Q: What does r2SCAN on HSE06 geometries give for Tc at an interstitial site (Tc$_{\mathrm{i}}$) in Si (charge -1, spin 1, about Td symmetry, nucleus: Si with 4 Si at 2.35 to 2.36 Å, 5.93 Å from the atom with the most spin, mean of 12 alike) (remark: sensitive to the k-mesh; the isotropic part lacks core polarization)?
A: The A$_{iso}$(²⁹Si) is -6.55 MHz and the ²⁹Si anisotropic hyperfine parameter b (with A∥ = a + 2b) is -0.40 MHz.